Compound & Space group & Functional & Result \\
\hline
huntite-type Al$_{3}$B$_{4}$DyO$_{12}$ & - & r2SCAN & O 2p PDOS per atom integrated over occupied states 5.0; centroid of the occupied O 2p PDOS (E$_{VBM}$ = 0) -2.97 eV \\
CuCd2F8 & C2/m & r2SCAN shifted to the HSE06 gap & refractive index n (λ → ∞) 2.56; ion-clamped dielectric constant 6.54; n(589 nm) 2.31; static electronic birefringence 0.837; birefringence at a wavelength of 589 nm 0.364; lowest photon energy with direct absorption coefficient α$_{dir}$ ≥ 1 μm⁻¹ 0.97 eV \\